DFT results

Task: estimate the PET-OMAD-S+D3(BJ) (machine-learned potential) result for ScLiS2 (space group R-3m).
Answer: lowest ω_opt(Γ) (< 0 if imaginary) 213.2 cm-1

Task: estimate the WC result for ScZn3C2 (space group P6/mmm).
Answer: lowest ω_opt(Γ) (< 0 if imaginary) -73.36 cm-1

Q: What does GFN1-xTB (tight binding) give for ordered Ge0.25Si0.75 (space group P-4m2) ((100) biaxial strain, ε = -3%)?
A: The lowest ω_opt(Γ) (< 0 if imaginary) is 87.19 cm-1.

Q: What does r²SCAN give for Be2Zn3S4Se (space group R3m)?
A: The lowest ω_opt(Γ) (< 0 if imaginary) is 48.98 cm-1, the mean high-frequency relative permittivity is 5.423, the long-wavelength index of refraction (isotropic average) is 2.329 and the birefringence (ne − no) is 0.028.

Task: estimate the DFT-LDA result for AlGaSc2O6 (space group Cm).
Answer: lowest ω_opt(Γ) (< 0 if imaginary) 51.19 cm-1

Q: What does SevenNet-0 (machine-learned potential) give for ordered CdSe0.5Te0.5 (space group Pmn21)?
A: The lowest ω_opt(Γ) (< 0 if imaginary) is 29.84 cm-1.

Task: estimate the SevenNet-l3i5 (machine-learned potential) result for NbTiBa2O6 (space group P4/mmm).
Answer: lowest ω_opt(Γ) (< 0 if imaginary) -85.49 cm-1

Task: estimate the SevenNet-l3i5 (machine-learned potential) result for a two-dimensional structure of GeS2 (-0.8% equibiaxial in-plane strain).
Answer: lowest ω_opt(Γ) (< 0 if imaginary) 116.2 cm-1

Q: What does GGA-PBE give for PbGe2SiO8 (space group P2)?
A: The lowest ω_opt(Γ) (< 0 if imaginary) is 118.2 cm-1.

Task: estimate the SevenNet-0 (machine-learned potential) result for Al3P2As (space group P3m1).
Answer: lowest ω_opt(Γ) (< 0 if imaginary) 84.14 cm-1

Task: estimate the GFN1-xTB (tight binding) result for SnSi3 (space group P-4m2).
Answer: lowest ω_opt(Γ) (< 0 if imaginary) 74.01 cm-1

Q: What does GGA-PBEsol give for Zn2Nb (space group Fd-3m)?
A: The lowest ω_opt(Γ) (< 0 if imaginary) is 102.4 cm-1.

Q: What does DFT-LDA give for cubic TiPbO3 (space group Pm-3m) (starting symmetry: Pmmm)?
A: The lowest ω_opt(Γ) (< 0 if imaginary) is -138.6 cm-1 and the mean high-frequency relative permittivity is 8.579.
Experiment gives TiPbO3 (P4mm) an electronic permittivity of 6.25.

Q: What does PET-OMAD-S (machine-learned potential) give for SnTiSr2O6 (space group P4/mmm)?
A: The lowest ω_opt(Γ) (< 0 if imaginary) is -195.0 cm-1.

Q: What does PET-MAD-S 1.6+D3(BJ) (machine-learned potential) give for a sheet of Sb2SeTe2 (+0.5% biaxial strain in its plane)?
A: The lowest ω_opt(Γ) (< 0 if imaginary) is 53.12 cm-1.

Q: What does SevenNet-l3i5 (machine-learned potential) give for Hf2InGa2N5 (space group R-3m)?
A: The lowest ω_opt(Γ) (< 0 if imaginary) is -107.8 cm-1.